Computed values

Ba<sub>2</sub>AgAu<sub>2</sub> in P4/mbm by DFT-r2SCAN → formation energy per atom -0.61 eV per atom
ordered Ba<sub>0.5</sub>Sr<sub>0.5</sub>Te<sub>2</sub> in P4/nbm by r2SCAN+rVV10 → formation energy per atom -1.39 eV per atom
BaCuF4 in I4/mcm by DFT-r2SCAN → formation energy per atom -3.02 eV per atom
Er2CI2 in P-3m1 by r2SCAN+rVV10 → formation energy per atom -1.23 eV per atom